DFT results

We ran GFN1-xTB (tight binding) on B3P2As [Pmm2] (remark: without LO-TO splitting) and found that its maximum zone-center phonon frequency (no LO-TO splitting) is 763 cm^-1.

When TaNbV2GeSi [Pm] is calculated with PET-OMat-S (machine-learned potential) (remark: without LO-TO splitting), the maximum zone-center phonon frequency (no LO-TO splitting) is 406 cm^-1.

When Ga₂IrTi₅ [I4/mmm, no. 139] is calculated with HSE06 (remark: without LO-TO splitting), the maximum zone-center phonon frequency (no LO-TO splitting) is 296 cm^-1.

We ran SevenNet-l3i5 (machine-learned potential) on Ba₃SeO₆ [R3̄, no. 148] (remark: without LO-TO splitting) and found that its maximum zone-center phonon frequency (no LO-TO splitting) is 649 cm^-1.

When Pu2SOCl2 [P-4m2] is calculated with SevenNet-l3i5 (machine-learned potential) (remark: without LO-TO splitting), the maximum zone-center phonon frequency (no LO-TO splitting) is 307 cm^-1.

When Ir4Fe [R-3m] is calculated with MACE-MPA-0 (machine-learned potential) (remark: without LO-TO splitting), the maximum zone-center phonon frequency (no LO-TO splitting) is 240 cm^-1.

We ran SevenNet-0 (machine-learned potential) on CoRu₃W₄ [I4/mmm, no. 139] (remark: without LO-TO splitting) and found that its maximum zone-center phonon frequency (no LO-TO splitting) is 237 cm^-1.

We ran PET-OMat-S (machine-learned potential) on SnGe5SeTe5 [Pm] (remark: without LO-TO splitting) and found that its maximum zone-center phonon frequency (no LO-TO splitting) is 173 cm^-1.

We ran r²SCAN on ordered GeS₀.₅Te₀.₅ [R3m, no. 160] (remark: doubtful: it relaxed to a cell whose proportions differ from the given one's by over 8%; without LO-TO splitting) and found that its maximum zone-center phonon frequency (no LO-TO splitting) is 235 cm^-1.

When Sn₆AgPd [R3̄, no. 148] is calculated with PBEsol (remark: without LO-TO splitting), the maximum zone-center phonon frequency (no LO-TO splitting) is 186 cm^-1.

We ran PBEsol on WLuN₃ [R3c, no. 161] (remark: without LO-TO splitting) and found that its maximum zone-center phonon frequency (no LO-TO splitting) is 958 cm^-1.

We ran PBEsol on AmBr₃ [P6₃/m, no. 176] (remark: without LO-TO splitting) and found that its maximum zone-center phonon frequency (no LO-TO splitting) is 148 cm^-1.

When Ga2Al4AsP5 [P3m1] is calculated with PET-OMAD-S (machine-learned potential) (remark: without LO-TO splitting), the maximum zone-center phonon frequency (no LO-TO splitting) is 456 cm^-1.

We ran PET-OMat-S (machine-learned potential) on GaAu₃Te₄ [I4̄2m, no. 121] (remark: without LO-TO splitting) and found that its maximum zone-center phonon frequency (no LO-TO splitting) is 180 cm^-1.

We ran PET-OMAD-S (machine-learned potential) on In₃CuAg₁₂ [P4/mmm, no. 123] (remark: without LO-TO splitting) and found that its maximum zone-center phonon frequency (no LO-TO splitting) is 179 cm^-1.

We ran PET-OMat-S (machine-learned potential) on RhIrFe₂Al₄ [P4/mmm, no. 123] (remark: without LO-TO splitting) and found that its maximum zone-center phonon frequency (no LO-TO splitting) is 373 cm^-1.